* H2 on O/Ru(10-15) at an O precoverage of 11.8 atoms/nm², 1.35 nm² cell: rev-vdW-DF2 (remark: the search may have missed a lower arrangement of the layer) d(H_ads–Ru_surf), shortest 1.80 Å, d(H–H) in the adsorbate 0.86 Å
* SiHMe3 adsorbed on bare RuAl(110), coverage 1.00 per nm², intact: r²SCAN+rVV10 (remark: at best metastable, as a reacted form is lower in r2SCAN+rVV10) length of the shortest adsorbate-to-surface H-Ru bond 2.08 Å, maximum change in C–H bond length upon adsorption 0.027 Å